DFT results

C₄H₇N₃O (P2₁/c, #14)
functional: r2SCAN+rVV10
N 2p orbital occupancy per atom: 3.4
barycentre of the filled part of the N 2p band referenced to the valence band edge Ev: -3.96 eV

Ir₂Bi₄O₁₁ (P1̄, #2)
functional: r²SCAN
minimum iridium–oxygen bond distance d_min: 1.86 angstrom
minimum bismuth–oxygen bond distance d_min: 2.14 angstrom